Simulation summary

N$_{3}$WY (No. 15) was studied in HSE, where its shortest W–X distance (X in the first shell) equals 1.775 angstrom and its d$_{max}$ from W to its first coordination shell equals 1.929 angstrom.
Ta$_{5}$W$_{2}$ (No. 12) was studied in r²SCAN, where its shortest W–X distance (X in the first shell) equals 2.741 angstrom and its d$_{max}$ from W to its first coordination shell equals 2.815 angstrom.